Simulation summary

When a surface Mg atom (bonded to 5 O, and to N of the adsorbate; 0.1 Å above the adsorbate-free surface's top heavy atom) beside intact adsorbed HNMe2 on bare MgO (100) substrate (adsorption density 0.71 nm⁻²) is calculated with r²SCAN ΔSCF on r²SCAN+rVV10 geometries, the Mg 2p3/2 binding energy shift relative to the substrate peak is 0.37 eV, the Mg 2p3/2 BE shift from the substrate line (initial-state part only) is 0.19 eV and the final-state contribution to the Mg 2p3/2 core-level shift relative to the substrate peak is 0.18 eV.
We ran HSE06 ΔSCF on r²SCAN+rVV10 geometries on a Mg atom (bonded to 5 C, and to 2 O of the surface) of intact adsorbed MgCp2 on α-Al₂O₃ (0001) (hydroxylated, bridging OH: 15.3 nm⁻²) (adsorption density 0.73 nm⁻²) (remark: not checked against measurements; partly dissociated, with a bond stretched by over 18%) and found that its core-level Mg 2p3/2 binding-energy shift (relative to Mg bonded to 10 C in gaseous MgCp2) is -1.39 eV.
We ran PBEsol ΔSCF on r²SCAN+rVV10 geometries on a Mg atom (bonded to 6 C, and to 2 O of the surface) of intact adsorbed MgCp2 on amorphous InGaZnO₄ surface at a coverage of 6.9 OH per nm² (adsorption density 0.86 nm⁻²) (remark: not checked against measurements; one small patch, and a learned potential made the glass; the surface is metastable, as it has a lower form; partly dissociated, with a bond stretched by over 18%; a bond of the surface opens) and found that its core-level Mg 2p3/2 binding-energy shift (relative to Mg bonded to 10 C in gaseous MgCp2) is -1.43 eV.
We ran HSE06 ΔSCF on r²SCAN+rVV10 geometries on a Mg atom (in C5H5Mg; bonded to 5 C, and to 2 O of the surface) of the adsorbed product of the step O-H* + MgCp2 → O-Mg(C5H5)* + CpH on α-cristobalite SiO2(101) with 4.9 single silanols per nm² (coverage 0.61 per nm²) (remark: not checked against measurements; the product may have lower forms) and found that its core-level Mg 2p3/2 binding-energy shift (relative to Mg bonded to 10 C in gaseous MgCp2) is -0.10 eV.
We ran PBEsol ΔSCF on r²SCAN+rVV10 geometries on a Mg atom (bonded to 4 C, and to 2 Ru of the surface) of intact adsorbed MgCp2 on bare RuAl(110) (coverage 1.00 per nm²) (remark: not checked against measurements; partly dissociated, with a bond stretched by over 18%; at best metastable, as a reacted form is lower) and found that its core-level Mg 2p3/2 binding-energy shift (relative to Mg bonded to 10 C in gaseous MgCp2, after adding the adsorbate-free surface's work function) is -1.64 eV.